Crystal	Symmetry	Method	400–700 nm absorption cross section per volume of a sphere in water in the small-particle limit [μm²/μm³]	700–1350 nm absorption cross section per volume of a sphere in water in the small-particle limit [μm²/μm³]
W-Ni-Pd compound WNiPd	Cmcm, orthorhombic	r²SCAN	8.9	4.0
YAu6Zn6	Immm	r²SCAN	17	2.9